DFT results

## rhombohedral ZnYPSe (No. 166)
LDA results
electron effective mass: 0.16 m_e

## orthorhombic CuC₂N₃ (No. 62), pressurized to 12 GPa
r2SCAN results
electron effective mass: 0.67 m_e